Simulation summary

Calculations on the neutral Ru vacancy (site 1 of 3) in Y4Ru3Rh [P4/mmm, #123] (simulation box of 32 atoms) with r2SCAN meta-GGA yield a density of states N(E) averaged over approximately EF ± 0.4 eV of 0.667 states/eV per atom. With HSE12, we obtain for the KLi2SbSe4(100) surface [I-42m, #121] (3.5 Å thick film) a valence band maximum below the vacuum level of 6.57 eV. Calculations on the neutral I vacancy (site 3 of 3) in ordered Na0.8Li0.2I [Immm, #71] (simulation box of 50 atoms) with PBEsol+D3 yield a total magnetic moment per cell of 1 μ_B and a largest on-site spin moment of 0.012 μ_B. Calculations on Zr2Ru3PdSi3 [Amm2, #38] with HSE12s yield a density of states N(E) averaged over approximately EF ± 0.2 eV of 0.499 states/eV per atom.